Calculated properties

hydrogenated silicon nitride glass (SiN:H, H atomic fraction 20%) represented by Si₄₄N₆₂H₂₆, reaction Si-N + H2 → Si-H + H-N of one molecule with one Si-N bond, one site chosen for a low-lying transition state, bond length 1.88 Å, 4 N on the attacked Si, 3 Si on the leaving N at 119° and 129° to the bond, molecule alongside prior to reaction
functional: r2SCAN+rVV10
remark: the glass is a bond-switching model
leaving-group distance d(Si–N_lg) at the attacked Si: 1.89 Å
distance between the attacked Si and the attacking H of the molecule: 3.24 Å
d(H_attacking–H_transferred): 0.74 Å
N···H distance (leaving atom to transferred atom): 2.76 Å